H/W(110) at a coverage of 1.2 atoms/nm², recoil ejection of W from the surface, surface-normal outward recoil, W with 10 W-W / 1 W-H bonds to the surface, 1.10 Å below the topmost atom, lateral cell 0.85 nm², 0 K; RPBE on r²SCAN geometries (remark: the same calculation in r2SCAN missed its lab check on differences between elements' cohesive energies; the free atom's calculated spin isn't the real one's); E_removal (neutral W to infinite separation, unrelaxed): 9.38 eV
initially bare amorphous HfO2, then modified (O replaced by 2 Cl: 0.8 per nm²), recoil ejection of Hf from the surface, kick along the outward normal to the Hf atom, which has 5 Hf-O and 1 Hf-Cl bonds to the surface and lies 1.50 Å below the highest atom, 1.19 nm² cell at 0 K; r²SCAN+rVV10 on r²SCAN geometries (remark: not checked against measurements; a learned potential made the glass); E_removal (neutral Hf to infinite separation, unrelaxed): 24.22 eV
Ge(100)-(2×1) with one OH and one H on each dimer, all OH on the same side of the dimer row, recoil ejection of H from the surface, outermost H coordinated to 1 O of the surface, kicked straight out along the normal, lateral cell area 1.28 nm², 0 K; r²SCAN+rVV10 on r²SCAN geometries (remark: the same calculation in r2SCAN missed its lab check on differences between elements' cohesive energies); E_removal (neutral H to infinite separation, unrelaxed): 4.79 eV
bare p(2×2) buckled-dimer (100) surface of silicon modified by adding 6.8 HCl per square nanometer, recoil ejection of Cl from the surface, outermost Cl coordinated to 1 Si of the surface, kicked straight out along the normal, lateral cell area 1.18 nm², 0 K; r²SCAN+rVV10 on r²SCAN geometries (remark: the same calculation in r2SCAN missed its lab check on differences between elements' cohesive energies); E_removal (neutral Cl to infinite separation, unrelaxed): 4.53 eV
Br/Al(111) at a coverage of 10.9 atoms/nm², recoil ejection of AlBr2 from the surface, T = 0 K, supercell area 0.83 nm², outward normal recoil of the whole AlBr2 species, with its Al atom 2.06 Å deeper than the topmost atom and 2 Al–Br bonds to the surface; RPBE on r²SCAN geometries (remark: the same calculation in r2SCAN missed its lab check on differences between elements' cohesive energies); unrelaxed removal energy of neutral AlBr2 (all atoms fixed): 2.28 eV
2×1 reconstructed Si0.5Ge0.5(100) surface, each dimer atom bearing one H, with O added at a density of 6.5 per square nanometre, recoil ejection of SiH from the surface, T = 0 K, supercell area 1.22 nm², outward normal recoil of the whole SiH species, with its Si atom 1.21 Å deeper than the topmost atom and 3 Si–O bonds to the surface; r²SCAN+rVV10 on r²SCAN geometries (remark: not checked against measurements); unrelaxed removal energy of neutral SiH (all atoms fixed): 14.57 eV
reconstructed amorphous Al2O3 with F, recoil ejection of AlF from the surface, collective kick of the AlF unit (shared ligands in) along the surface normal, outward, 3 Al–O and 1 F–Al bonds to the surface, Al at −2.74 Å relative to the highest atom, 1.11 nm² cell, 0 K; RPBE on r²SCAN geometries (remark: not checked against measurements; a learned potential made the glass); unrelaxed removal energy of neutral AlF (all atoms fixed): 11.25 eV
Cl/Cu(100) at a coverage of 1.0 atoms/nm², recoil ejection of CuCl from the surface, kick along the outward normal to the group CuCl as a whole with ligands that it shared with its neighbours, which has 8 Cu-Cu and 3 Cl-Cu bonds to the surface and whose Cu lies 1.67 Å below the highest atom, 1.01 nm² cell at 0 K; PBEsol on r²SCAN geometries (remark: the same calculation in r2SCAN missed its lab check on differences between elements' cohesive energies); unrelaxed removal energy of neutral CuCl (all atoms fixed): 5.32 eV